Task: estimate the r²SCAN+D3(BJ)-ATM result for Ba4P2O (space group Cmce, no. 64).
Answer: computed band gap 1.26 eV

Task: estimate the r²SCAN+D3(BJ) result for K2PbSe2 (space group P-3m1, no. 164) (remark: doubtful: it includes the strain energy of another functional's geometry).
Answer: formation energy -0.97 eV per atom